{"compound": "hexagonal LaNiSb", "space_group": "#194", "method": "PBEsol+DMFT", "largest screened d-shell local moment in the paramagnetic phase [Bohr magnetons]": 0.030, "largest instantaneous d-shell magnetic moment [Bohr magnetons]": 0.964, "mass enhancement factor": 1.127}
{"compound": "Cr3WSb8", "space_group": "P422", "system": "-2.4% biaxial strain in the (110) plane", "method": "PBEsol+DMFT", "largest screened d-shell local moment in the paramagnetic phase [Bohr magnetons]": 3.745, "largest instantaneous d-shell magnetic moment [Bohr magnetons]": 3.940}
{"compound": "tetragonal MnGaSi", "space_group": "#139", "method": "PBEsol+DMFT", "largest screened d-shell local moment in the paramagnetic phase [Bohr magnetons]": 0.294, "largest instantaneous d-shell magnetic moment [Bohr magnetons]": 1.815, "mass enhancement factor": 1.301}
{"compound": "rhombohedral NiZrF6", "space_group": "#166", "system": "keeping the PdZrF6 lattice", "method": "PBEsol+DMFT", "largest screened d-shell local moment in the paramagnetic phase [Bohr magnetons]": 1.943, "largest instantaneous d-shell magnetic moment [Bohr magnetons]": 1.958}